{"compound": "aqueous species [Ir(NH3)3(H2O)3]^4+", "system": "geometry: octahedral, multiplicity: 2", "method": "B3LYP-D4/C-PCM with 12 explicit outer waters", "remark": "a species often fell apart among outer waters", "number of hydrogen bonds donated to the outer waters": 11}